compound	space group	case	method	remark	result
MgIn2Se4	R-3m	neutral Se vacancy (3-fold site), 28-atom cell, from the pure elements	DFT (LDA)	doubtful: it includes the strain energy of another functional's geometry	E<sub>form</sub> 2.55 eV
rock-salt ZrN	Fm-3m	neutral N vacancy, 32-atom cell	DFT-PBEsol	-	DOS near E<sub>F</sub> (about ±0.4 eV) 0.350 states/eV per atom
ordered In<sub>0.375</sub>Ga<sub>0.625</sub>As	No. 38	neutral Ga-site vacancy (site 1 of 3), simulation box of 32 atoms	DFT (LDA)	-	calculated highest occupied to lowest unoccupied eigenvalue gap 0.000 eV
zinc-blende SnC	-	neutral C-site vacancy, simulation box of 32 atoms	DFT-PBE	-	mean outward displacement of first-shell atoms from the defect site -0.065 Å; maximum host-atom displacement 0.065 Å
Zn5S4Se	I-4	neutral Se-on-S antisite, 30-atom cell	HSE06@PBE	-	calculated largest eigenvalue gap in the neighborhood of the Fermi level 2.871 eV; calculated highest occupied to lowest unoccupied eigenvalue gap 2.871 eV
Hf2ZrS3Se3	P3m1	-	DFT-PBEsol	-	calculated largest eigenvalue gap in the neighborhood of the Fermi level 0.564 eV; calculated highest occupied to lowest unoccupied eigenvalue gap 0.564 eV
ordered In<sub>0.6</sub>Al<sub>0.4</sub>P<sub>0.8</sub>As<sub>0.2</sub>	No. 160	(11-20) facet, 6.1 Å thick film	DFT (LDA)	-	average nearest-neighbor distance ⟨d<sub>NN</sub>⟩ 2.413 Å; slab thickness between the outermost nuclei 4.857 Å; minimum interatomic distance 2.310 Å
Ge3Si3N8	P-6	neutral N vacancy (next to 2 Ge and 1 Si), 28-atom cell, from the pure elements	PET-OMat-S (machine-learned potential)	-	E<sub>form</sub> 2.78 eV
Mo<sub>3</sub>CrN<sub>4</sub>	No. 187	(11-20) facet, 4.2 Å thick film	DFT-PBE	doubtful	vacuum work function 4.09 eV
3R-NbS<sub>2</sub>	No. 160	2D slab, 2 layers thick	r2SCAN+D3(BJ)	-	cleaving energy 0.46 J m-2
CdHg5SeS5	Pm	-	DFT-PBE	-	enthalpy of formation -0.24 eV per atom
PtNiSe<sub>2</sub>	No. 160	-	PBE+D3(BJ)	-	V/N 17.7 Å^3/atom